First-principles data

A C atom (in a molecule with no bond to the surface; bonded to 3 H and C; one of 2 alike) of intact adsorbed Hf(MeCp)2Me(OMe) on amorphous SiO2 with 4.1 OH per nm² (coverage 0.69 per nm²) was studied in r²SCAN ΔSCF on r²SCAN+rVV10 geometries (remark: not checked against measurements; one small patch, and a learned potential made the glass; the surface is metastable, as it has a lower form), where its core-level C 1s binding-energy shift (relative to C bonded to 3 H and C in gaseous Hf(MeCp)2Me(OMe)) equals -0.07 eV.
Within PBEsol ΔSCF on r²SCAN+rVV10 geometries, a C atom (bonded to O and 2 C, and to O of the surface) of intact adsorbed hexafluoroacetylacetone (enol) on HfO₂(001) (monoclinic, fluorinated, bridging F: 7.6 nm⁻²) (adsorbed at an areal density of 0.95/nm²) (remark: not checked against measurements; one of several forms of this termination; the surface is metastable, as it has a lower form; at best metastable, as a reacted form is lower) is found to have a C 1s ΔBE (ref. C in gas-phase hfacH, bonded to O and 2 C, bonds to non-H atoms 1.31, 1.36 and 1.52 Å) of 0.34 eV.